Simulation summary

Compound & Space group & Case & Method & Work function [eV] \\
\hline
tetragonal triiron boride (001) surface & I$\bar{4}$ & - & r2SCAN & 4.76 \\
YTe$_{2}$ (111) surface & P4/nmm & - & r2SCAN+rVV10 & 4.55 \\
La4Co & I41/amd & (101) surface, no spin & r2SCAN+rVV10 & 2.87 \\
HoFeCo & Imma & (121) surface & r2SCAN & 3.33 \\
Zr2Ni2P3 & C2/m & (40-3) surface, no spin & r2SCAN & 4.52 \\
Hf2Zn & I4/mmm & (110) surface & r2SCAN+rVV10 & 4.37 \\
BaAu$_{2}$Cd$_{3}$ (20$\bar{1}$) surface & C2/m & - & r2SCAN & 3.53 \\
Ag$_{5}$Au$_{4}$Sn (10$\bar{2}$) surface & P$\bar{1}$ & - & r2SCAN & 4.71 \\
NbBe2 & P63/mmc & (11-20) surface & r2SCAN+rVV10 & 4.75 \\
Tm$_{5}$Al$_{2}$O$_{2}$ (011) surface & Imma & - & r2SCAN & 3.37 \\
BaPdIn$_{6}$ (101) surface & P4/mmm & - & r2SCAN & 3.35 \\
Fe$_{8}$Al$_{2}$Ge (10$\bar{1}$) surface & C2/m & - & r2SCAN & 4.18 \\
Dy1 Ni4 Si1 & Cmmm & (100) facet, ISPIN = 1 & r2SCAN & 3.96 \\
Ti$_{5}$Ru (010) surface & C2/m & - & r2SCAN & 4.36 \\
Sc$_{3}$PtSi$_{3}$ (101) surface & Pnma & - & r2SCAN & 3.63 \\
V6RhCu & Pm-3 & (201) surface & r2SCAN & 4.29 \\
CaIn$_{2}$Bi (110) surface & P4/mmm & - & r2SCAN+rVV10 & 3.86 \\
Y6C2O2N & C2/m & (001) surface & r2SCAN & 3.86 \\
Sc$_{3}$ReO (110) surface & Cmcm & - & r2SCAN & 3.15 \\
Hf$_{5}$O$_{2}$ (22$\bar{1}$) surface & C2/c & - & r2SCAN & 3.82 \\
Zr$_{2}$Fe$_{3}$Si (10$\bar{1}$2) surface & P6$_{3}$/mmc & - & r2SCAN & 3.42 \\
Na2ZnIn3 & R-3m & (11-23) surface & r2SCAN & 3.52 \\
B2 GdRh (111) surface & - & - & r2SCAN & 3.18 \\
La$_{3}$TiO (110) surface & Pm$\bar{3}$m & - & r2SCAN+rVV10 & 2.68 \\